Compound & Symmetry & Functional & Result \\
\hline
monoclinic Cd2Hg2Te5Zn & Cm & PBEsol & frequency of the lowest Γ-point optical mode (negative values denote imaginary frequencies) 22.50 cm⁻¹ \\
Nb2WSi6 & C222 & PBEsol & frequency of the lowest Γ-point optical mode (negative values denote imaginary frequencies) 144.6 cm⁻¹; electron-phonon coupling constant λ 0.298; electron MFP at 300 K 7.621 nm \\